Q: What does DFT-PBEsol give for In2Si2S3O3 (space group P1) (+2% uniaxial strain along [001], other dimensions held) (remark: without LO-TO splitting)?
A: The highest zone-center phonon is 843 cm⁻¹.

Q: What does PBEsol+DMFT give for CaCuO2 (space group #123) ([110] axis strained uniaxially by +0.75%)?
A: The largest lasting moment of a d shell in the paramagnet is 0.239 μB, the largest instantaneous moment of a d shell is 0.793 μB and the mass enhancement of the quasiparticles is 2.098.

Task: estimate the DFT-r2SCAN result for MgSrAu2Zn2 (space group #164).
Answer: density of states within about 0.2 eV of the Fermi level 0.397 states/eV per atom, Drude plasma energy (mean over directions) 6.017 eV, Drude plasma energy (in the basal plane) 6.848 eV, Drude plasma energy (along c) 3.850 eV, resistivity times mean free path, ρλ (mean over directions) 12.72 10⁻¹⁶ Ω m² and resistivity times mean free path, ρλ (in the basal plane) 10.10 10⁻¹⁶ Ω m²

Q: What does DFT-PBEsol give for ordered AlP0.5As0.5 (space group #160) (+2.25% (0001) biaxial strain)?
A: The volume is 22 Å³ per atom.

Q: What does DFT-PBEsol give for ordered Mg0.5Hg0.5Se (space group #12) (remark: without LO-TO splitting)?
A: The highest zone-center phonon is 254 cm⁻¹.

Task: estimate the HISS result for InSnCu4 (space group #216) (in the InNbCu4 lattice).
Answer: lowest optical phonon at the zone centre (negative if imaginary) 65.52 cm⁻¹

Task: estimate the DFT-r2SCAN result for Mg4NiRh (space group Cmmm) (-3% biaxial strain in the (010) plane, other dimensions held) (remark: without LO-TO splitting).
Answer: highest zone-center phonon 343 cm⁻¹

Task: estimate the HSEsol result for ordered Mg0.5Hg0.5SnAs2 (space group #82).
Answer: volume 27 Å³ per atom

Task: estimate the DFT-HSE06 result for ordered Sc0.5Ga0.5N (space group #166) (uniaxial [0001] strain of +2%, laterally clamped).
Answer: calculated band gap 2.6 eV

Q: What does DFT (LDA) give for K2ZnZrS4 (space group #10)?
A: The calculated band gap is 0.5 eV.

Q: What does DFT-r2SCAN give for Ta2ZrV2N5 (space group #156) (in the Ta2NbV2N5 lattice)?
A: The density of states within about 0.2 eV of the Fermi level is 0.223 states/eV per atom.

Q: What does BLYP give for SrLaAuSTe2 (space group Cmcm) (remark: doubtful: it includes the strain energy of another functional's geometry)?
A: The formation energy is -1.4 eV per atom.

Q: What does SCAN give for VCu3 (space group #221)?
A: The magnetic moment is 0.8 μB per atom.

Task: estimate the DFT-PBEsol result for ordered Cd0.6Zn0.4Te (space group #119).
Answer: elastic constant C13 37.82 GPa, elastic constant C33 60.33 GPa, elastic constant C44 22.48 GPa, Poisson's ratio (Hill average) 0.332, longitudinal speed of sound in a polycrystal 3.407 km/s and transverse speed of sound in a polycrystal 1.708 km/s

Q: What does optB88-vdW give for SrCaPt2Ga (space group #44) (-1.5% (010) biaxial strain)?
A: The density of states within about 0.2 eV of the Fermi level is 0.391 states/eV per atom.

Task: estimate the DFT-PBEsol result for KNaLiSb (space group #160).
Answer: lowest optical phonon at the zone centre (negative if imaginary) 84.08 cm⁻¹